Formula & Symmetry & Case & Theory & Remark & Result \\
\hline
ScBi2SeS3Cl & Cm & - & DFT-HSE06 & - & V/N 25.4 Å³/atom \\
Al8PAs3Sb4 & C2 & uniaxially strained by +0.75% along [010] & DFT-r2SCAN & - & distance from antimony to the furthest atom in its first coordination sphere 2.676 Å; mean ε_trans -0.236 % \\
ZrTiPd2Si2 & R3m & - & HSEsol & - & theoretical minimum direct band gap 1.674 eV \\
CuCd2InSe4 & Cm & - & DFT-PBEsol & - & formation energy -0.45 eV per atom \\
ZrCoAs & P4/nmm & - & PET-OMat-S (machine-learned potential) & - & C11 115.0 GPa; C12 130.6 GPa; C13 76.37 GPa; C33 236.8 GPa; C44 21.91 GPa \\
C34H24Te2 & C2/c & - & r²SCAN+D3(BJ) & - & crystal density 1.875 g/cc; mean NN distance 1.168 Å; b lattice parameter 5.377 Å; β (conventional cell) 118.4 degrees; mean Te-site bond distance (CN = 2) 2.088 Å \\
InGaAlSe3 & Cm & - & rev-vdW-DF2 & - & theoretical E_gap 1.25 eV \\
B2 AgSc & - & - & PET-OMat-S (machine-learned potential) & without LO-TO splitting & highest Γ-point phonon frequency 159 cm⁻¹ \\